Calculated properties

| formula | symmetry | case | theory | result |
|---|---|---|---|---|
| scandium nickel platinum antimonide (Sc₂NiPtSb₂) | Pm, #6 | - | DFT-r2SCAN | electrons per atom (filled shells, Sb 5s) 1.6; band centre from the valence band top (filled shells, Sb 5s) -10.40 eV; electrons per atom (filled shells, Sb 5p) 3.8; band centre from the valence band top (filled shells, Sb 5p) -3.74 eV |
| Na₄CaP₆O₁₈ | C2/c, #15 | - | DFT-HSE06 | computed least direct gap 7.36 eV; computed band gap with spin-orbit coupling 7.36 eV |
| Ca-La-In-Ga compound CaLaInGa | F4̄3m, #216 | - | DFT-r2SCAN | mean Bader basin volume (Ca) 15.2 Å³; mean Bader basin volume (La) 25.9 Å³; mean Bader basin volume (In) 37.1 Å³; mean Bader basin volume (Ga) 33.2 Å³ |
| Sc10C3Bi4 | I4/mmm | - | DFT-r2SCAN | electrons per atom (filled shells, Bi 6p) 4.0; band centre from the Fermi level (filled shells, Bi 6p) -3.63 eV |
| InF4 | C2/m | - | r2SCAN+rVV10 | computed least direct gap 4.55 eV |
| GeNb₃(PO₄)₆ | R3, #146 | - | DFT-r2SCAN | volume 13.7 Å³/atom |
| manganese nickel germanide (MnNi₄Ge) | C2/m, #12 | - | DFT-r2SCAN | resistivity times mean free path along worst axis 29.3 ×10⁻¹⁶ Ω m² |
| yttrium ruthenium chloride (Y₆RuCl₁₀) | P1̄, #2 | - | r2SCAN+rVV10 | mean electron mass 7.00 m_e |
| Ti-Ta-Nb-Mo compound Ti₄Ta₂NbMo₂ | P1̄, #2 | - | DFT-r2SCAN | wavelength (dip in reflectance) 510 nm; reflectance (dip in reflectance) 50 % |
| barium platinum tin antimonide (Ba₂Pt₆SnSb) | C2/m, #12 | recoil-free γ-ray resonance absorption by tin-119 | DFT-r2SCAN | isomer shift against CaSnO3 or SnO2 (Sn) 1.48 mm/s; quadrupole splitting (Sn) 1.23 mm/s; field gradient Vzz (Sn) -14.8 ×10²¹ V/m²; field gradient's asymmetry (Sn) 0.22 |
| rubidium copper vanadium sulfide (RbCu₂VS₄) | Ama2, #40 | - | DFT-r2SCAN | quadrupole coupling size (V) 0.687 MHz; highest NQR line (V) 0.146 MHz |
| C₁₃H₉FN₂O₄ | P2₁, #4 | - | r2SCAN+rVV10 | distance to the next valence band 0.00 eV |